Calculated properties

According to r²SCAN with HSE06 band edges + a polaron self-interaction correction, Cu substituting for Al (Cu_{Al}) in ordered In0.25Al0.75As (P-43m) (atomically ordered alloy, each species in equilibrium with its pure elemental phase) (remark: not checked against measurements) has a midgap formation energy of 2.11 eV and a lowest-formation-energy charge state at midgap of -1 e.
According to r²SCAN+rVV10 with HSE06 band edges, K in an interstitial position (K_{i}) in cristobalite-like germanium diselenide (I-42d) (chemical potentials referenced to the elemental phases) (remark: a lower state may be missing; not checked against measurements) has a midgap formation energy of -0.93 eV and a lowest-formation-energy charge state at midgap of 1 e.